When a freestanding anatase (I41/amd) TiO2 (101) slab with 6 cation layers (unterminated 2×1 slab cell, 39 Å², 1 Zr replacing Ti, dopants in the middle of the slab) is calculated with r2SCAN+rVV10 (remark: not checked against measurements), the mean effective coordination number (ECoN) of Zr is 5.9, the average Zr–ligand distance in the first coordination shell is 2.050 Å, the average q_Bader(Zr) is 2.67 e and the average bond vector change in regions remote from the dopants is 0.01 Å.